NH3 adsorbed on Rh(111) with an Cl precoverage of 4.0 nm⁻², cell cross-section 1.01 nm^2 by rev-vdW-DF2 -> minimum bond length from adsorbed-species nitrogen to surface rhodium 2.14 Å, r(N–H) within the adsorbate 1.02 Å